Calculations on tetragonal MoRu2Ni2 (space group I4mm, No. 107) (shear strain of +4.5% between the [001] and [110] directions) with GGA-PBEsol yield a lowest optical phonon at the zone centre (negative if imaginary) of 110.8 cm⁻¹.

With PET-OMAD-S (machine-learned potential), we obtain for trigonal Pt3In2Cu (space group P-3m1, No. 164) a lowest optical phonon at the zone centre (negative if imaginary) of 47.50 cm⁻¹.

Calculations on Ta3AlC2 MAX phase (at 4 GPa) with GGA-PBEsol yield a lowest optical phonon at the zone centre (negative if imaginary) of 51.39 cm⁻¹.

Calculations on tetragonal AgCuCdSiTe4 (space group I-4, No. 82) (+2% equibiaxial strain in (110), other strain components zero) with HSE06 hybrid DFT yield a lowest optical phonon at the zone centre (negative if imaginary) of 40.01 cm⁻¹.